Cl-terminated Si(001)-(2×1), band of the Ge-Cl stretch of Cl bonded to Ge (one mode per cell) at the reacting site before the step H(g) + Cl* → HCl(g) (at a surface Ge atom next to Si), supercell cross-section 2.4 nm²
functional: PBEsol
d_avg of the bonds involved in the stretching mode: 2.167 Å

(-111) facet of monoclinic HfO2 hydroxylated to 2.3 terminal and 2.3 bridging OH sites per nm², band of the W-O stretch of O bonded to W (mixed with the bend of OH bonded to two Hf; one mode per cell) at the reacting site after the step O-H* + WF6 → O-WF5* + HF, supercell cross-section 1.3 nm²
functional: PBEsol
remark: the product may have lower forms
d_avg of the bonds involved in the stretching mode: 1.716 Å

H/Si0.5Ge0.5(100)-(2×1) with two H per dimer (one on each atom), band of the Ge-H stretch of GeH bonded to Ge and two Si (one mode per cell) at the reacting site after the step Si-H* + HfCl4 → Si-HfCl3* + HCl, supercell cross-section 1.2 nm²
functional: r2SCAN+rVV10
remark: one random arrangement of the alloy; the product may have lower forms
d_avg of the bonds involved in the stretching mode: 1.537 Å
interatomic force constant along the bond axis, from the Cartesian Hessian: 15.3 eV/Å²

α-cristobalite SiO2(101) surface with 4.9 single silanol groups per nm², band of the Si-O stretch of OH bonded to Si (mixed with the motion of the slab's own bonds; 2 modes per cell) at the reacting site after the step Hf-O-H* + SiCl4 → Hf-O-SiCl3* + HCl (earlier: HfCl4 binds at O-H and loses Cl as HCl, then H2O replaces the grafted group's Cl with OH, releasing HCl (three times)), supercell cross-section 1.6 nm²
functional: rev-vdW-DF2
remark: the product may have lower forms
d_avg of the bonds involved in the stretching mode: 1.630 Å

clean Si0.75Ge0.25(001)-2×1, band of the symmetric Si-H stretch of SiH2 bonded to Si (one mode per cell) at the reacting site after the step Si2H6(g) → Si2H5* + H* (at the two atoms of one dimer (bare Si and bare Si)), supercell cross-section 2.4 nm²
functional: rev-vdW-DF2
remark: the product may have lower forms
d_avg of the bonds involved in the stretching mode: 1.497 Å

fluorinated β-Ga2O3(010), with 2.9 terminal F and 8.7 bridging F per nm², band of the Ga-F stretch of F bonded to Ga (4 modes per cell), supercell cross-section 1.4 nm²
functional: r2SCAN+rVV10
d_avg of the bonds involved in the stretching mode: 1.755 Å

β-Si3N4(0001) with 6.0 NH2 and 6.0 NH per nm², band of the Si-N stretch of NH2 bonded to Si (mixed with the motion of the slab's own bonds; 2 modes per cell) at the reacting site after the step N-H* + MoCl5 → N-MoCl4* + HCl, 1.5 nm² cell
functional: rev-vdW-DF2
remark: the product may have lower forms
d_avg of the bonds involved in the stretching mode: 1.724 Å

otherwise H-covered Ge(110), band of the As-H stretch of AsH2 bonded to Ge (2 modes per cell) at the reacting site after the step AsH3(g) → AsH2* + H* (at two bonded surface atoms (bare Ge and bare Ge)), 1.4 nm² cell
functional: rev-vdW-DF2
remark: the product may have lower forms
d_avg of the bonds involved in the stretching mode: 1.534 Å

hydroxylated α-Al2O3(0001) with a bridging OH density of 15.3 nm⁻², band of the Mo-O stretch of O bonded to Al and Mo (mixed with the bend of OH bonded to two Al; one mode per cell) at the reacting site after the step O-H* + MoCl5 → O-MoCl4* + HCl, supercell cross-section 1.4 nm²
functional: rev-vdW-DF2
remark: the product may have lower forms
d_avg of the bonds involved in the stretching mode: 1.720 Å

hydroxylated bixbyite-phase In2O3(111) with 3.4 × 10¹⁴ bridging OH per cm², band of the symmetric Mo-O stretch of O bonded to In and Mo (mixed with the skeletal bend at In bonded to six O; one mode per cell) at the reacting site after the step O-H* + MoO2Cl2 → O-MoO2Cl* + HCl, supercell cross-section 1.8 nm²
functional: rev-vdW-DF2
remark: the product may have lower forms
d_avg of the bonds involved in the stretching mode: 1.739 Å

a-InGaZnO4 (6.9 OH/nm²), band of the O-H stretch of OH bonded to two Zn (the higher in wavenumber of 2 such; one mode per cell), supercell cross-section 1.2 nm²
functional: rev-vdW-DF2
remark: one small patch, and a learned potential made the glass
d_avg of the bonds involved in the stretching mode: 0.972 Å

clean Ru(0001), band of the Ru-O stretch of O bonded to Mo and Ru (one mode per cell) at the reacting site after the step MoO2Cl2 → MoOCl2* + O*, supercell cross-section 1.0 nm²
functional: r2SCAN+rVV10
remark: the product may have lower forms
d_avg of the bonds involved in the stretching mode: 2.109 Å
interatomic force constant along the bond axis, from the Cartesian Hessian: 5.2 eV/Å²
portion of the band attributable to the stated motion: 60 %